Computed values

GGA-PBEsol gives Pt₁₆BiAs (platinum bismuth arsenide) (#12) a N(E) within ~0.4 eV of E_F of 0.992 states/eV per atom, a VRH shear modulus G of 54.25 GPa, a polycrystalline Young's modulus (Hill) of 151.7 GPa, a polycrystalline Poisson's ratio ν (Hill average) of 0.398, a longitudinal sound speed in the polycrystalline material of 3.980 km/s and a polycrystalline transverse sound velocity of 1.640 km/s.

HISS predicts that IrCuZn6 (Pmm2) has an atomic volume of 14 Å3/atom.

SevenNet-l3i5 (machine-learned potential) gives Lu6O3N2 (C2/m) a ΔH_f of -2.3 eV/atom.

MACE-MPA-0 (machine-learned potential) predicts that Au₃Sb₂ (gold antimonide) (#72) has an atomic volume of 23 Å3/atom.